First-principles data

According to r²SCAN+rVV10 on rescaled r²SCAN geometries, the bound F–vacancy pair, with the vacancy on the Ti site, in RuTi (#221) (F with 1 Ru and 4 Ti neighbors, one Ru having left its site to become an antisite on the Ti sublattice) (remark: not checked against measurements) has an E_b of interstitial F to the vacancy (no ZPE, E_b > 0 for attraction) of 2.37 eV and a zero-point-corrected vacancy binding energy E_bind of interstitial F (ZPE from r2SCAN, positive when binding is favorable) of 2.37 eV. At the r²SCAN+rVV10 on rescaled r²SCAN geometries level, the bound F–vacancy pair, with the vacancy on the P site, in MoP (molybdenum monophosphide) (#187) (F with 6 Mo and 1 P neighbors) (remark: not checked against measurements) shows an E_b of interstitial F to the vacancy (no ZPE, E_b > 0 for attraction) of 2.85 eV and a zero-point-corrected vacancy binding energy E_bind of interstitial F (ZPE from r2SCAN, positive when binding is favorable) of 2.88 eV. According to PBEsol on rescaled r²SCAN geometries, the bound F–vacancy pair, with the vacancy on the W site, in WC (tungsten monocarbide) (#187) (F with 2 W and 6 C neighbors) (remark: not checked against measurements) has an E_b of interstitial F to the vacancy (no ZPE, E_b > 0 for attraction) of 3.72 eV and a zero-point-corrected vacancy binding energy E_bind of interstitial F (ZPE from r2SCAN, positive when binding is favorable) of 3.76 eV.